crystal, symmetry, case, method, remark, result
"thermal ALD of RhAl on Al/Rh-terminated RhAl(110) from RhH(PF3)4, then AlCl3, then H2", -, "doses: 10 Pa for 2 s then 100 Pa for 10 s then 100 Pa for 10 s, with 5 s purges", a mean-field microkinetic model on r2SCAN+rVV10//rev-vdW-DF2 (worse than guessing on published processes), "this model missed its lab check; growth from the precursor alone may be false; unlimited, CVD-like growth from an endless supply of gas, off the film's composition, with solid Rh2P favoured; not yet steady", net Al growth per cycle at 200 °C 0.068 atoms/nm²; net Rh growth per cycle at 200 °C 0.16 atoms/nm²
Σ9 (114)[1-10] symmetric tilt bicrystal of bcc Mo with interstitial C at the grain boundary, -, "areal density of 1 C per 0.21 nm² of interface, extension normal to the interface at 0 K, in-plane cell vectors frozen, 36-site bicrystal, minimum width 4.5 Å, interfaces 14 Å apart, strain relative to the C-free bicrystal length, tensile stress positive", RPBE, -, normal stress σ at a strain of 0% -4.2 GPa; normal stress σ at a strain of 3% 7.1 GPa; normal stress σ at a strain of 6% 16.1 GPa; normal stress σ at a strain of 9% 23.0 GPa; normal stress σ at a strain of 12% 28.1 GPa; normal stress σ at a strain of 15% 31.7 GPa
SiCl3(a) → SiCl2(a) + Cl(a) on the Si-terminated (110) face of Mo3Si, -, -, optB88-vdW//rev-vdW-DF2, not checked against measurements, reaction energy at infinite separation of the adsorbed species 0.14 eV
gaseous GeH2(py), -, name: dihydrido(pyridine)germanium, ωB97X-D3(BJ), -, r(Ge-H) (center to ligand) 1.594 Å; d(Ge–N) 2.132 Å; H–Ge–H valence angle 93 deg; angle H-Ge-N 88 deg
reaction Ni(iPr-amd)2* → Ni(CH3CH(CH3)NC(CH3)NC(CH3)CH3)(iPr-amd)* + H* on Al/Ni-terminated NiAl(110) precovered with 21.9 Ni per nm², -, "1.64 nm² cell, iPr-amd: N,N'-diisopropylacetamidinate", harmonic transition-state theory on RPBE//rev-vdW-DF2, "may include the slab's own magnetism; the barrier may be far too high, as the path may not begin at the reactant's lowest pose; the surface itself rearranges; may be too fast, as any rise to the separated fragments isn't counted", log10 kf(200 °C) in s⁻¹ -4.2; log10 kf(300 °C) in s⁻¹ -1.4; log10 kf(400 °C) in s⁻¹ 0.6
aluminum nitride, -, "N–Ge defect pair (N_i–Ge_Al), charge -2, atom: Ge with 4 N at 1.76 to 1.91 Å, part of the defect", HSE06 ΔSCF on r2SCAN geometries, such values missed their lab check, Ge 2p core-level shift with respect to Ge_Al in the +1 charge state -2.03 eV
monoclinic hafnium oxide, -, "Co interstitial (Co_i), minimum-energy configuration at every charge state", DD-r2SCAN, not checked against measurements, "relaxation volume of the defect with charge +1, electron chemical potential at the VBM 6.0 Å³; V_rel (q = +1, EF = CBM) 7.3 Å³"
ruthenium aluminide, Pm-3m, [100] compression with full transverse and shear relaxation, DFT (r2SCAN), -, ΔV/V0 at a compressive strain of 12% -4.6 %; ΔV/V0 at a compressive strain of 14% -5.2 %; ΔV/V0 at a compressive strain of 16% -5.4 %
a-InGaZnO4 with OH coverage of 6.9 nm⁻², -, "Cl atom (bonded to Si; Cl-Si 2.14 Å; one of 2 alike) of intact adsorbed SiHCl3, adsorbed at a surface density of 0.86 × 10¹⁴ per cm²", PBEsol ΔSCF on r2SCAN+rVV10 geometries, "its lab check passed, but had no case like this; one small patch, and a learned potential made the glass; the surface is metastable, as it has a lower form; at best metastable, as a reacted form is lower; a bond of the surface opens", "Cl 2p3/2 binding energy (referenced to the vacuum level of the adsorbate-free surface, calibrated to one measured line) 203.88 eV"
conversion of aqueous [Co(H2O)6]²⁺ to [Co(NO3)(H2O)5]⁺ by uptake of NO3⁻ and loss of H2O, -, "ligand, in any protonation state: nitrate", ωB97M-V/SMD//B3LYP-D4 with 12 explicit outer waters, this method missed its lab check; the method's mean absolute error on like measurements is 1.8 log units, binding constant expressed as log10 K at 25 °C 0.6; ΔrG° at 25 °C -3.5 kJ/mol
rock-salt MgO with 1 Be for Mg in 16 formula units, -, "(001) film clamped to the lattice of VN, space group Cm, pseudocubic axes a ≤ b", PBEsol on r2SCAN+rVV10 geometries, this method missed its lab check, a-axis high-frequency permittivity ε∞ 3.14; relative permittivity at optical frequencies for E ∥ b 3.14; clamped-ion dielectric constant in the c direction 3.20
gas-phase reaction Te(SiH3)2 → Te(SiH3) + SiH3, -, -, a collision-limit estimate on ωB97M(2)//PBE0-D3(BJ), not checked against measurements; spin-orbit coupling is treated only roughly, log10 of an upper bound on the high-pressure rate constant in s⁻¹ at 200 °C -11.9; log10 of an upper bound on the high-pressure rate constant in s⁻¹ at 300 °C -6.7; log10 of an upper bound on the high-pressure rate constant in s⁻¹ at 400 °C -3.0
WNiP2, P63/mmc, at the r2SCAN equilibrium geometry, r2SCAN + spin-orbit coupling, -, "ballistic-limit conductance per cross-sectional area, current crossing the (0001) plane 0.333 ×10¹⁵ S/m²; ballistic-limit conductance per cross-sectional area, current crossing the (10-10) plane 0.341 ×10¹⁵ S/m²; ballistic-limit conductance per cross-sectional area, current crossing the (11-20) plane 0.335 ×10¹⁵ S/m²; ballistic-limit conductance per cross-sectional area, current crossing the (10-11) plane 0.343 ×10¹⁵ S/m²"
4H-silicon carbide, -, "As at the Si position (AsSi), 4H phase, silicon k position, q = +1, 1×10²⁶ defects/m³, no scattering by free electrons or holes", HSE06 (partly with r2SCAN force constants) + T-matrix and Boltzmann transport, the same calculation in r2SCAN missed its lab check on dopants that give free carriers; the defect's scattering is probably a little low, average defect scattering rate of 2 THz phonons from the force-constant difference alone 0.0025 ns⁻¹; average defect scattering rate of 3 THz phonons from the force-constant difference alone 0.016 ns⁻¹; average defect scattering rate of 4 THz phonons from the force-constant difference alone 0.057 ns⁻¹; average defect scattering rate of 6 THz phonons from the force-constant difference alone 0.32 ns⁻¹; average defect scattering rate of 8 THz phonons from the force-constant difference alone 1.8 ns⁻¹; average defect scattering rate of 12 THz phonons from the force-constant difference alone 4.4 ns⁻¹
"reactant-side complex (gas-phase ligand exchange, WOCl4 + SiH(CH3)3 → WH(O)Cl3 + SiCl(CH3)3)", -, singlet spin state, PW6B95-D3(BJ)//ωB97X-D3(BJ), not checked against measurements, enthalpy at 298 K with respect to the infinitely separated reactants -41.0 kJ/mol
the aqueous cleavage of the Ta-O bond of TaO(OH)2-OTaO(OH)2 (a cluster model of Ta2O5) by acid hydrolysis with H3O⁺, -, "4 further explicit waters, etchant at 1 mol/L, hydrolysis", PBE0-D3(BJ)/SMD//B3LYP-D4, "this method missed its lab check; the metal has fewer neighbors than in many solids, so may react far more easily than its film; the metal may hold too few waters; ωB97M-V's barriers on metals are below measured ones; forms with a further bridge, which can be much lower, were left out", Gibbs free energy of activation ΔG‡ at 25 °C for the greatest climb from the reactants or any previously reached minimum 65.1 kJ/mol; log10 of the pseudo-first-order Eyring rate constant per bond in s⁻¹ at 25 °C and 1 mol/L etchant 1.4